Calculated properties

RPBE//rev-vdW-DF2 run on surface reaction SiH2I2* → SiHI2* + H* on silicon-terminated NiSi2(111) precovered with 5.2 CH2CHCH2/nm², surface cell area 1.15 nm² (remark: not checked against measurements; the surface itself rearranges; the layer rearranges into a higher form than its reference, and a lower one may exist; the layer has a lower arrangement that the search missed; the search may have missed a lower arrangement of the layer) finished: reaction energy (each species adsorbed separately) = 0.95 eV
DFT (r2SCAN) run on amorphous In-Ga-Zn oxide (In:Ga:Zn = 5:1:6), O atom (bonded to 1 In, 1 Ga and 1 Zn; 3.10 Å from the defect) at interstitial H (charge +1; as a hydroxyl; nearest metals Zn at 2.4 Å, Ga at 2.6 Å, Zn at 2.6 Å, Zn at 2.7 Å and In at 2.8 Å) (remark: not checked against measurements; a learned potential made the glass; without the cell's charged background, about 0.2 eV higher per unit of positive charge; with the core hole its sign may differ) finished: initial-state O 1s binding-energy shift (relative to its element's mean in the defect-free film) = 0.51 eV, initial-state O 1s binding-energy shift (relative to the same atom without the defect) = 0.07 eV
PBEsol on r2SCAN+rVV10 geometries run on tetragonal (P4mm) PbTiO3(001) sandwiched between RuO2-terminated SrRuO3(001) electrodes under short-circuit conditions, t = 17 cation planes, PbO termination, cubic SrRuO3 perovskite electrodes at the film's in-plane lattice constant, abrupt monodomain slab, complete La substitution of the film's top terminal cation plane, P away from the top (remark: the same calculation in HSE06 missed its lab check; sensitive to spin; carriers spilled into the film in r2SCAN+rVV10, so barriers and fields reflect a pinned band edge, not the interface) finished: electron barrier (interface that the polarization points away from) = 0.50 eV, electron barrier (interface that the polarization points toward) = -0.15 eV, hole barrier (interface that the polarization points away from) = 1.16 eV, hole barrier (interface that the polarization points toward) = 1.82 eV
RPBE + transition-state theory with a kT/h prefactor run on regular Si-O bond near the a-Y2O3/a-SiO2 interface, 0.7 Å into the amorphous SiO2 from interface 1, total charge 0, reaction: among the atoms of Si-O + a free H atom, a step that breaks Y-O, Y-O and Si-O and forms Y-O, Y-O, Y-O and O-H (remark: one path at one site in one model; a more direct path may be much lower; an end point may not be fully relaxed; may include a change elsewhere in the stack; not checked against measurements) finished: log10 of the zero-point-corrected forward rate per second (at 125 °C) = 3.2, log10 of the zero-point-corrected forward rate per second (at 400 °C) = 7.4, log10 of the zero-point-corrected reverse rate per second (at 125 °C) = -1.7, log10 of the zero-point-corrected reverse rate per second (at 400 °C) = 4.5
RPBE//rev-vdW-DF2 run on conversion of Al(N(CH3)2)2 and Ti(CH3)Cl3 into Al(N(CH3)2)2Cl and Ti(CH3)Cl2 (all adsorbed) on the aluminum-terminated (110) face of Al3Ti finished: activation barrier from the separately adsorbed reactants = 0.82 eV
r2SCAN+rVV10 run on Si(100)-(2×1):OH,H (1 OH + 1 H per dimer, all OH on one side of the row), reaction O-H* + O-InMe2* → (O)2InMe* + CH4 (later ligand exchange; following O-H* + InMe3 → O-InMe2* + CH4; the grafted In is bonded to one O and one OH of the surface), 1.18 nm² supercell (remark: this method missed its lab check on barriers) finished: activation barrier = 1.09 eV, reverse barrier (from the adsorbed products) = 1.30 eV
PBEsol on HSE06 geometries run on hexagonal gallium(III) nitride, Sr(Ga), charge 0, spin 1/2, about Cs symmetry, nucleus: N with 3 Ga at 1.96 to 1.98 Å and 1 Sr at 2.32 Å, with the most spin finished: isotropic ¹⁴N hyperfine coupling a = 16.9 MHz, axial ¹⁴N hyperfine coupling b (A∥ = a + 2b) = 23.6 MHz, quadrupole coupling eQVzz/h of ¹⁴N = 1.19 MHz, net spin on the atom (in its Voronoi cell) = 0.504 electrons
DD-PBE0 on HSE06 geometries run on cubic yttrium(III) oxide (Ia-3, no. 206), N(O)–Si(Y) center, charge -1, spin 1/2, on the Y site with 6 O at a mean 2.28 Å, about C1 symmetry, nucleus: O with 4 Y at 2.23 to 2.30 Å, 4.26 Å from the atom with the most spin (remark: this charge is never the stable one) finished: isotropic ¹⁷O hyperfine coupling a = -18.3 MHz, axial ¹⁷O hyperfine coupling b (A∥ = a + 2b) = -3.67 MHz, quadrupole coupling eQVzz/h of ¹⁷O = -1.07 MHz, net spin on the atom (in its Voronoi cell) = 0.069 electrons
RPBE//rev-vdW-DF2 run on the reaction Rh(hfac)(CO)2* → Rh(CF3C(O)CC(CF3)O)(CO)2* + H* on Rh(111) precovered with 11.4 Al per nm², 1.57 nm² cell, hfac: hexafluoroacetylacetonate (remark: the surface itself rearranges; it may split as it lands; the layer has a lower arrangement that the search missed; the layer rearranges into a higher form than its reference, and a lower one may exist; the search may have missed a lower arrangement of the layer) finished: activation barrier from the adsorbed reactant = 2.45 eV
r2SCAN-D4//ωB97X-D3(BJ) run on protolytic elimination of HBr from MoBr4 + HCOOH to form Mo(HCOO)Br3 in the gas phase (remark: the same calculation in ωB97M-V missed its lab check on transition metals' reaction enthalpies) finished: reaction enthalpy at 298 K = 22.1 kJ/mol
HSE06-D3(BJ)//r2SCAN+rVV10 with a CCSD(T) cluster correction run on (2×1)-reconstructed Si0.5Ge0.5(100) surface with each dimer atom terminated by one hydrogen atom, etch step (*Ge)(*Si)GeF2 + HF(g) → (*Ge)GeF3 + *SiH (HF breaking the Ge-Si back bond; once the site has reacted with 1 HF), reactive Ge, pre-reaction bond lengths F 1.75, F 1.77, Si 2.39, Ge 2.43 Å, 2.39 Å bond broken, 1.22 nm² supercell (remark: r2SCAN+rVV10 missed its lab check on barriers; one random arrangement of the alloy) finished: activation barrier (from the adsorbed state) = 2.32 eV, transition-state energy (relative to the separated reactants) = 1.97 eV, reverse barrier = 2.17 eV
rev-vdW-DF2 run on MoF5 adsorbed on Mo(110) with an Al precoverage of 14.3 nm⁻², surface cell area 1.12 nm² (remark: this method missed its lab check on clean surfaces; an adsorbed state may be short-lived; it may split as it lands) finished: adsorption energy (negative if bound) = -3.63 eV, change in adsorption energy from the clean surface (positive if weaker) = 0.37 eV
HSE06 on r2SCAN geometries run on Tl-substituted 4H-SiC (P63mc, dopant concentration 7.6×10²⁰ cm⁻³, 1.56% of C positions), periodically repeated neutral dopants, h site coordinated by 4 Si, r2SCAN lattice constants of the pristine host, site symmetry 3m, no SOC (remark: not checked against measurements; another form is close in energy, and other methods may prefer it) finished: calculated mean energy of the second-lowest minority-spin Tl p level in the gap (above the valence band edge) = 2.25 eV, calculated bottom of the second-lowest minority-spin Tl p level in the gap (above the valence band edge) = 2.19 eV, calculated top of the second-lowest minority-spin Tl p level in the gap (above the valence band edge) = 2.33 eV, filling of the second-lowest minority-spin Tl p level in the gap = 20 %, share on Tl of the second-lowest minority-spin Tl p level in the gap = 31 %
DD-r2SCAN run on HfSiO4 (I41/amd), P on Si's site next to Si on Hf's site, in its lowest form at each charge (remark: not checked against measurements) finished: transition level above valence band (+1/0) = 5.89 eV, pressure coefficient of the transition level's height above the valence band (+1/0) = 67 meV/GPa, pressure coefficient of the transition level's depth below the conduction band (+1/0) = -43 meV/GPa
r2SCAN on HSE06 geometries run on monoclinic gallia, Ti(Ga)–O(i) center, charge 0, spin 1/2, on the Ga site with 6 O at a mean 2.00 Å, about C1 symmetry, nucleus: O with 1 Ti at 1.93 Å, 1 O at 1.97 Å and 1 Ga at 2.01 Å, part of the defect and with the most spin (remark: this charge is never the stable one; in a test radical the isotropic part was over 25% off the all-electron value) finished: isotropic ¹⁷O hyperfine coupling a = -70.4 MHz, axial ¹⁷O hyperfine coupling b (A∥ = a + 2b) = -97.5 MHz
DD-r2SCAN run on hexagonal La2O3 (P-3m1), Sn on La's site, net spin 1 μB at charge 0 and 0 μB at charge -1 (remark: one charge is never the lowest (negative U); such values missed their lab check) finished: emission width at 0 K (electron capture at charge 0) = 0.54 eV
harmonic transition-state theory on r2SCAN+rVV10//rev-vdW-DF2 run on adsorbed (CH3)2NNH2 splitting into adsorbed N(CH3)2 and NH2 on Ru(0001) predosed with 1.3 PhEt per nm², 1.59 nm² cell, PhEt: ethylbenzene (remark: the same calculation in rev-vdW-DF2 missed its lab check on clean surfaces' barriers; any barrier to entering the layer is left out; may be too fast, as any rise to the separated fragments isn't counted) finished: log10 of the reaction probability per collision from the gas (300 °C, if the layer doesn't block it) = 0.0
optB88-vdW//rev-vdW-DF2 run on the reaction Co(PF3)4* → Co(PF3)3* + PF3* on Co(0001) (remark: this method puts whole depositions too far uphill; a bond is so stretched that an adsorbate may be little more than its pieces; a ligand is bound by another atom than usual) finished: reaction energy (each species adsorbed separately) = -1.69 eV
r2SCAN-D4//ωB97X-D3(BJ) run on gas-phase dissociative ionization e⁻ + Ti(NMe2)(OH)2 → Ti(OH)2 + NMe2⁺ (rearranged) + 2 e⁻ (remark: not checked against measurements) finished: thermochemical threshold energy at 0 K = 9.49 eV
HSE06 on r2SCAN+rVV10 geometries run on freestanding (110)-oriented tetragonal HfO2 (P42/nmc) thin film with a thickness of 8 cation layers, indexed using lattice constants 3.6 × 3.6 × 5.2 Å, uncoated, variable-cell relaxation in plane, as-cut area basis (remark: not checked against measurements; the k-mesh can miss a band edge) finished: ionisation energy (face with the higher vacuum level) = 8.48 eV, ionisation energy (face with the lower vacuum level) = 8.39 eV, electron affinity (face with the higher vacuum level) = 3.17 eV, electron affinity (face with the lower vacuum level) = 3.08 eV
r2SCAN+rVV10 run on 6-atom Zn cluster on the Cu(111) surface, most stable structure that is 3D or stands on the surface finished: shortest Zn-Zn distance within the cluster = 2.47 Å, shortest distance to a surface Cu atom = 2.40 Å, net Bader charge on the cluster = 0.62 e, net Hirshfeld spin moment on the cluster = 0.0 μB, adhesion energy against the free cluster frozen in this shape (positive if bound) = 8.21 eV
LAK on r2SCAN geometries run on AlAs (F-43m) with C on 1.56% of the As sites (3.4×10²⁰ cm⁻³), periodic array of neutral dopants, at the undoped r2SCAN lattice, no spin-orbit coupling (remark: not checked against measurements) finished: number of free holes per dopant = 1
DFT (r2SCAN) run on amorphous In-Ga-Zn-O (In:Ga:Zn = 10:1:1), O atom (bonded to 4 In; 2.83 Å from the defect) at interstitial H (charge +1; as a hydroxyl; nearest metals In at 2.7 Å, In at 2.7 Å, In at 2.9 Å, Zn at 3.1 Å and In at 3.1 Å) (remark: such values missed their lab check; a learned potential made the glass) finished: quadrupole coupling C_Q of ¹⁷O = -1.63 MHz, field-gradient asymmetry η = 0.28
HSE06 (partly with r2SCAN force constants) + T-matrix and Boltzmann transport run on zincblende indium(III) arsenide, Mo(In), 1 × 10^20 defects per cm^3, each with charge +1 and 2 unpaired electrons, no phonon scattering by free carriers (remark: the same calculation in r2SCAN missed its lab check on dopants that give free carriers; the defect's scattering is probably a little low; leaves out scattering by the defect's spin or reorientation) finished: lattice thermal conductivity at 300 K (free paths limited by boundaries to 20 nm) = 3.03 W/(m K), lattice thermal conductivity at 300 K (free paths limited by boundaries to 100 nm) = 6.58 W/(m K), lattice thermal conductivity at 300 K (free paths limited by boundaries to 1000 nm) = 13.4 W/(m K)